DFT results

With r2SCAN+U, with Tm³⁺ and U = 5 eV, we obtain for TmCrO3 [Pnma] (U: 5, valence: 3) a position of the highest occupied 4f level (r2SCAN+U) of -3.3 eV and a r2SCAN+U energy of the lowest unoccupied 4f state of 3.0 eV.

With r2SCAN+U, with Sm³⁺ and U = 5 eV, we obtain for rhombohedral Na1 Se2 Sm1 [R-3m] (U: 5, valence: 3) a position of the highest occupied 4f level (r2SCAN+U) of -4.9 eV.

Calculations on orthorhombic C2 Na1 Nd1 O6 [Pmc21] (U: 5, valence: 3) with r2SCAN+U, with Nd³⁺ and U = 5 eV yield a position of the highest occupied 4f level (r2SCAN+U) of -3.3 eV and a r2SCAN+U energy of the lowest unoccupied 4f state of 4.1 eV.

With r2SCAN+U, with Gd³⁺ and U = 5 eV, we obtain for pyrochlore gadolinium titanate (U: 5, valence: 3) a position of the highest occupied 4f level (r2SCAN+U) of -5.2 eV and a r2SCAN+U energy of the lowest unoccupied 4f state of 6.6 eV.

With r2SCAN+U, with Nd³⁺ and U = 5 eV, we obtain for triclinic neodymium orthoborate (U: 5, valence: 3) a position of the highest occupied 4f level (r2SCAN+U) of -2.5 eV and a r2SCAN+U energy of the lowest unoccupied 4f state of 4.7 eV.

Calculations on orthorhombic gadolinium scandate (U: 5, valence: 3) with r2SCAN+U, with Gd³⁺ and U = 5 eV yield a position of the highest occupied 4f level (r2SCAN+U) of -4.9 eV and a r2SCAN+U energy of the lowest unoccupied 4f state of 7.0 eV.

Calculations on monoclinic Nd1 O6 Ru1 Sr2 [C2/m] (U: 5, valence: 3) with r2SCAN+U, with Nd³⁺ and U = 5 eV yield a position of the highest occupied 4f level (r2SCAN+U) of -2.5 eV and a r2SCAN+U energy of the lowest unoccupied 4f state of 4.3 eV.

Calculations on triclinic ordered GdGa0.875Al0.125O3 [P-1] (U: 5, valence: 3) with r2SCAN+U, with Gd³⁺ and U = 5 eV yield a position of the highest occupied 4f level (r2SCAN+U) of -4.7 eV and a r2SCAN+U energy of the lowest unoccupied 4f state of 7.1 eV.

With r2SCAN+U, with Pr³⁺ and U = 5 eV, we obtain for triclinic F4 Na1 Pr1 [P1] (U: 5, valence: 3) a position of the highest occupied 4f level (r2SCAN+U) of 0.7 eV and a r2SCAN+U energy of the lowest unoccupied 4f state of 6.6 eV.

Calculations on BaGdCl5 [C2/c] (U: 5, valence: 3) with r2SCAN+U, with Gd³⁺ and U = 5 eV yield a position of the highest occupied 4f level (r2SCAN+U) of -6.5 eV and a r2SCAN+U energy of the lowest unoccupied 4f state of 5.5 eV.

Calculations on KNaPrNbO5 [P4/nmm] (U: 5, valence: 3) with r2SCAN+U, with Pr³⁺ and U = 5 eV yield a position of the highest occupied 4f level (r2SCAN+U) of -1.2 eV and a r2SCAN+U energy of the lowest unoccupied 4f state of 4.7 eV.